Simulation summary

CCSD(T)//ωB97X-D3(BJ) gives the gas-phase dissociation In(dmae) → In + dmae (dmae: 2-dimethylaminoethoxo) (remark: not checked against measurements) a bond dissociation energy at 0 K of 3.95 eV.
harmonic transition-state theory on r²SCAN+rVV10//rev-vdW-DF2 predicts that the dissociation of adsorbed CH₃CH₂O into adsorbed CH₃CHO and H on Ru(0001) (remark: the same calculation in rev-vdW-DF2 missed its lab check on barriers) has a log10 of the forward rate constant in s⁻¹ (200 °C) of 6.2, a log10 of the forward rate constant in s⁻¹ (300 °C) of 7.4, a log10 of the forward rate constant in s⁻¹ (400 °C) of 8.2 and a log10 of the backward rate constant in s⁻¹ (300 °C, per site at unit coverages) of 6.4.
HSE06 on r²SCAN geometries predicts that an O atom (bonded to 2 In, 1 Ga and 1 Zn; 2.45 Å from the defect) at an O vacancy (charge +2; the missing O was bonded to 2 In and 2 Ga; nearest metals Ga at 2.0 Å, Ga at 2.3 Å, In at 2.5 Å, In at 2.5 Å and Ga at 3.0 Å) in amorphous InGaZnO4 (cooled at 3 K/ps) (remark: such values missed their lab check; a learned potential made the glass) has a quadrupole coupling C_Q of ¹⁷O of 2.59 MHz.
transition-state theory on ωB97M-V//r²SCAN+rVV10 predicts that the reaction N-H* + HfCp(NMe2)3 → N-Hf(C5H5)(NMe2)2* + HNMe2 (HfCp(NMe2)3 = (cyclopentadienyl)tris(dimethylamido)hafnium) at a full inhibitor layer of butyltrihydroxysilane (bound by Si(nBu)(OH)3 + NH2* → SiC4H11O3* + NH3; 3.4 per nm²) on amorphous Si₃N₄ film surface with NH₂ and NH site densities of 4.3 and 4.3 nm⁻², respectively (1.16 nm² slab cell, gas phase at 10 Pa) (remark: not checked against measurements; from a constrained structure, not a true saddle; its edge-sharing tetrahedra may be unusually reactive; one patch of a glass that a learned potential made; the final products' energy is unknown; the slab has a lower form; with estimated vibrations) has a log10 of the net rate per site in s⁻¹, ignoring competing reactions (150 °C) of -75.1, a log10 of the net rate per site in s⁻¹, ignoring competing reactions (250 °C) of -61.6 and a log10 of the net rate per site in s⁻¹, ignoring competing reactions (350 °C) of -52.4.
rev-vdW-DF2//r²SCAN+rVV10 predicts that the reaction O-H* + SiH3(NSi2H6) → O-SiH3* + disilazane (first ligand exchange) on α-cristobalite SiO₂(101) terminated by 4.9 non-geminal single silanol groups per nm² (periodic surface cell, 1.63 nm²) (remark: r2SCAN+rVV10 missed its lab check on barriers) has an activation barrier (from the adsorbed state) of 0.72 eV, a transition-state energy (relative to the separated reactants) of 0.23 eV, a reverse barrier (from the adsorbed products) of 1.06 eV and an overall barrier (largest rise from any state to a later one, desorption included) of 0.72 eV.
optB88-vdW//rev-vdW-DF2 predicts that the reaction BH3* → BH2* + H* on Mo(110) precovered with 23.2 B per nm² (1.12 nm² cell) (remark: not checked against measurements; an adsorbed state may be short-lived) has a reaction energy (each species adsorbed separately) of -0.36 eV.
LC-ωPBE-D3(BJ)/SMD//B3LYP-D4 gives the aqueous cleavage of the Si-N bond of SiF3-NHSiH3 (a cluster model of silicon nitride) by acetic acid (3 additional explicit water molecules, 1 M etchant, associative mechanism) (remark: this method missed its lab check) a Gibbs energy of the fifth transition state relative to the separated reactants (Si-N breaks, 25 °C) of 22.1 kJ/mol and a Gibbs energy of the product complex relative to the separated reactants (25 °C) of -25.5 kJ/mol.
ωB97M-V//ωB97X-D3(BJ) gives the gas-phase dissociation Sn(NEtMe)3⁺ → Sn(NEtMe)2⁺ + NEtMe (remark: not checked against measurements; the ion is at best metastable) a dissociation energy at 0 K of 1.69 eV.
HSE06 ΔSCF on r²SCAN+rVV10 geometries gives an N atom (bonded to 2 H and N, and to Al of the surface) of intact adsorbed N2H4 on amorphous Al₂O₃ surface at a coverage of 7.2 OH per nm² (surface concentration Γ = 0.90 nm⁻²) (remark: not checked against measurements; one small patch, and a learned potential made the glass; the surface is metastable, as it has a lower form) a core-level N 1s binding-energy shift (relative to N bonded to 2 H and N in gaseous N2H4) of 1.13 eV.
r²SCAN+rVV10//rev-vdW-DF2 predicts that gaseous Cu2(C10H17N2)2 in the saturated vapor over solid Cu2(C10H17N2)2 (C10H17N2 has SMILES CC1(C)CC2CC(C)(C)[N-]C2=N1) (crystalline molecular solid, Pbca phase, Z = 4 per primitive cell) (remark: the same calculation in rev-vdW-DF2 missed its lab check on differences between like compounds; melting and decomposition are ignored) has a mole fraction (at the temperature where the vapor pressure is 1 Torr) of 1.
r²SCAN+rVV10 gives a C atom (in CH3; bonded to 3 H, and to O of the surface) of reacted AlHMe2 (split into CH3Al (on Ir and O), H (on Ir) and CH3 (on O)) on (2×2) phase of fcc-site O on Ir(111) at 1/4 ML coverage (surface concentration Γ = 0.98 nm⁻²) (remark: other products may be lower) a shortest bond length C-H of 1.09 Å, a longest bond length C-H of 1.10 Å, a bond length C-O (to the surface) of 1.42 Å and a height above the adsorbate-free surface's top heavy atom of 1.8 Å.
RPBE//r²SCAN+rVV10 predicts that the ligand transfer F* + Zn(C2H5)2 → C2H5* + ZnF(C2H5), which hands C2H5 to a top Hf atom (originally bonded to 5 F and 3 O) on fluorinated monoclinic HfO2(-111), with 18.3 F per nm² (1.31 nm² cell) (remark: not checked against measurements; the starting site has a lower form; the surface is metastable, as it has a lower form) has an adsorption energy before reaction (negative if bound) of 0.38 eV, a reaction energy (from the separated reactants to the separated products) of 1.30 eV, a reaction energy (from the separated reactants to the adsorbed products, before desorption) of 0.63 eV and a desorption energy of the gaseous product of 0.66 eV.
ωB97M-V//ωB97X-D3(BJ) predicts that the gas-phase dissociation B(vinyl)3 → B(vinyl)2 + C2H3 (remark: not checked against measurements) has a bond dissociation energy at 0 K of 4.60 eV.
DFT-HSE06 predicts that Fe on Ga's site in wurtzite GaN (P63mc) (charge -1, spin 2, about Cs symmetry, nucleus: Ga with 4 N at 1.91 to 1.97 Å, 3.18 Å from the atom with the most spin, mean of 2 alike) has a quadrupole coupling eQVzz/h of ⁶⁹Ga of -13.7 MHz, a field-gradient asymmetry η of 0.31, a net spin on the atom (in its Voronoi cell) of 0.004 electrons, a net s spin on the atom (in its PAW sphere) of 0.001 electrons, a net p spin on the atom (in its PAW sphere) of 0.002 electrons and a net d spin on the atom (in its PAW sphere) of 0.001 electrons.
HSE06-D3(BJ)//r²SCAN+rVV10 gives the reaction O-H* + GaMe3 → O-GaMe2* + CH4 (first ligand exchange) on hydroxylated rutile-phase SnO₂(110) bearing 4.7 terminal and 4.7 bridging OH groups per nm² (periodic surface cell, 1.29 nm²) (remark: not checked against measurements; sensitive to the slab's thickness) an adsorption energy before reaction (negative if bound) of -0.89 eV, a reaction energy (from the separated reactants to the separated products) of -2.06 eV, a reaction energy (from the separated reactants to the adsorbed products, before desorption) of -2.28 eV and a desorption energy of the gaseous product of 0.22 eV.
HSE06-D3(BJ)//r²SCAN+rVV10 predicts that an inhibitor layer of 3-hexyne (bound by hexyne + H* → C6H11*) on amorphous MoO3 with 4.1 OH per nm² (a model of molybdenum's native oxide) (1.46 nm² cell) (remark: r2SCAN+rVV10 missed its lab check on layers' densities and losses; one patch of a glass that a learned potential made) has a saturation coverage (until sites run out or further molecules gain over 0.6 eV less than the first) of 2.7 molecules per nm².